Simulation summary

tetragonal GaAlBi2 (I-42d), (110) face, 9.0 Å film by PET-OMat-S (machine-learned potential) => γ_surf 0.34 J/m2
cubic TiRhCoZn (F-43m), (110) face, 8.3 Å film by r2SCAN meta-GGA => calculated E_g 0.00 eV
orthorhombic Pt2GeBi (Pbcm) by DFT (PBEsol) => unit-cell parameter a 7.793 Å, lattice parameter b 7.278 Å, lattice constant c 5.510 Å, theoretical density 14.28 g/cm³, ⟨d_NN⟩ 2.617 Å, smallest interatomic separation 2.530 Å
GeSiO4 (Pc), (010) surface, 21.2 Å film by r2SCAN meta-GGA => γ_surf 1.67 J/m2
V5Ni (Cmmm) by PBEsol+DMFT => maximum long-time d-shell magnetic moment in the paramagnetic phase 0.344 μB, maximum short-time (τ = 0) d-shell moment 1.942 μB, quasiparticle mass enhancement 1.335
monoclinic Mn2Pd6Ag (C2/m) by PBEsol+DMFT (remark: not the ground state) => maximum long-time d-shell magnetic moment in the paramagnetic phase 4.138 μB, maximum short-time (τ = 0) d-shell moment 4.210 μB
trigonal disilicon tritelluride (P-31m), 2D form, 3 layers by r2SCAN+rVV10 => DOS within ~0.2 eV of E_F 0.336 states/eV per atom
monoclinic La3Pt4Ga4 (C2/m) by EV93 => DOS within ~0.4 eV of E_F 0.498 states/eV per atom
In5Al (Cmmm), (100) surface, 10.1 Å film by HSEsol (remark: doubtful) => DOS within ~0.2 eV of E_F 0.329 states/eV per atom
monoclinic Au3GaAl2 (P2_1/m), neutral native Ga interstitial, 24-atom cell by r2SCAN meta-GGA => greatest distance moved by any host atom 2.409 Å
trigonal ScHf2N3 (P-3m1), (10-10) face, 13.7 Å film by r2SCAN+SOC => electron work function 4.14 eV
trigonal Ca3Fe3Si2SbO14 (P321) by PBEsol+DMFT (remark: not the ground state) => maximum long-time d-shell magnetic moment in the paramagnetic phase 4.700 μB, maximum short-time (τ = 0) d-shell moment 4.728 μB
AcZnPO (R-3m), neutral H interstitial, 32-atom cell, from the pure elements by DFT (PBEsol) => formation energy 1.28 eV
tetragonal PtNi3Si2 (P4mm), Ge atom occupying a Si lattice site (next to 5 Ni and 4 Pt), 1 in 8 by optB86b-vdW (remark: doubtful: it includes the strain energy of another functional's geometry) => energy of substitution 0.69 eV
WCo8 (I4/mmm) by r2SCAN meta-GGA => magnetic moment per atom 1.25 Bohr magnetons per atom
trigonal titanium disilicide (P3_212), Ge atom occupying a Ti lattice site, 1 in 9 by r2SCAN+SOC => DOS within ~0.4 eV of E_F 0.383 states/eV per atom
orthorhombic MgZnHf4O10 (Amm2) by MACE-MPA-0 (machine-learned potential) => formation energy per atom -3.31 eV atom⁻¹
orthorhombic HfGe (Cmcm), (110) face, 10.4 Å film by r2SCAN+D3(BJ)+SOC => electron work function 3.20 eV
RhTeBr (C2/m) by r2SCAN+D3(BJ)-ATM => reciprocal of the direction-averaged inverse hole effective mass 1.063 m_0
orthorhombic ZrSc2RhCu2Al3 (Amm2) by r2SCAN meta-GGA => theoretical density 5.401 g/cm³, ⟨d_NN⟩ 2.626 Å, unit-cell parameter a 3.600 Å, lattice parameter b 12.11 Å, lattice constant c 6.941 Å, mean Zr–neighbor distance (15 nearest neighbors) 3.107 Å
rhombohedral Rh4SiP (R-3m), Cl atom occupying a P lattice site, 1 in 4 by r2SCAN+D3(BJ)-ATM => energy of substitution 4.45 eV
tetragonal Zr3TiCu2Au6 (I4mm) by PET-OMat-S (machine-learned potential) => volume per atom 17.8 A^3/atom
Ti2ZnN (P63/mmc), P substituting for N, 1 in 8 by HSE06 hybrid DFT => DOS within ~0.4 eV of E_F 0.370 states/eV per atom
elpasolite K2NaCrF6 by HSE06 hybrid DFT => magnetic moment per atom 0.30 Bohr magnetons per atom
hexagonal Mg6CuGa2 (P-62m), neutral antisite Ga on the Mg sublattice (12-fold site), 27-atom cell, from the pure elements by r2SCAN meta-GGA => formation energy -0.08 eV
trigonal Nb3Mn7FeIn (P3m1), Sc atom occupying a Nb lattice site (next to 3 In, 12 Mn and 1 Nb), 1 in 9 by r2SCAN+SOC => DOS within ~0.4 eV of E_F 1.155 states/eV per atom
monoclinic Ba4Ag2O (P2_1/m) by HISS => DOS within ~0.4 eV of E_F 0.578 states/eV per atom
trigonal HfPt3Se6Te2 (P3m1) by r2SCAN+D3(BJ) => unit-cell parameter a 3.807 Å, lattice constant c 22.32 Å
trigonal K2PdNiH6 (P-3m1) by r2SCAN meta-GGA => DOS within ~0.4 eV of E_F 0.094 states/eV per atom
orthorhombic HfNb2TiO8 (Pmm2), neutral antisite Ti on the Nb sublattice (site 1 of 2), 24-atom cell, from the pure elements by rMS-RPBEl (remark: doubtful: it includes the strain energy of another functional's geometry) => formation energy -2.05 eV
Al7P5As2 (R3m), Ge substituting for As (site 1 of 2), 1 in 8 by DFT-LDA (remark: doubtful: the moment doesn't fit the electron count, so bands are partly filled on this k-mesh) => total spin moment per cell 0.555 μB, max. atomic spin moment m_s 0.215 μB
orthorhombic MgTi2CuZn2CdSi2 (Amm2) by r2SCAN meta-GGA => theoretical density 5.706 g/cm³, ⟨d_NN⟩ 2.495 Å, unit-cell parameter a 3.890 Å, lattice parameter b 11.25 Å, lattice constant c 6.423 Å, mean Mg–neighbor distance (15 nearest neighbors) 3.016 Å